DFT results

- missing O atom near the interface of amorphous Al2O3 with amorphous InGaZn4O7, interface 2, depth 0.2 Å into a-InGaZn4O7, CN(Al) = 1, CN(In) = 1, CN(Zn) = 1: r2SCAN meta-GGA (remark: one site in one model; shallow levels aren't counted; a lower structure may be missing) stable charge state across the a-InGaZn4O7 band gap 2 e
- aluminum on the zinc site near the interface of a-HfO2 on a-InGaZn4O7, at a depth of 6.8 Å in amorphous InGaZn4O7 from interface 1: r2SCAN meta-GGA (remark: one site in one model; shallow levels aren't counted) stable charge state across the a-InGaZn4O7 band gap 1 e